First-principles data

* amorphous Al$_2$O$_3$ surface at a coverage of 7.2 OH per nm², I atom (bonded to Si; accepting an H bond from O; one of 3 alike) of intact adsorbed SiI4, θ = 0.90 nm⁻²: r²SCAN ΔSCF on r²SCAN+rVV10 geometries (remark: not checked against measurements; one small patch, and a learned potential made the glass; the surface is metastable, as it has a lower form; at best metastable, as a reacted form is lower) I 3d5/2 XPS chemical shift referenced to the I atom bonded to Si in the free SiI$_4$ molecule -2.10 eV, initial-state contribution to the I 3d5/2 core-level shift relative to I bonded to Si in gas-phase SiI$_4$ -1.22 eV, final-state contribution to the I 3d5/2 core-level shift relative to I bonded to Si in gas-phase SiI$_4$ -0.88 eV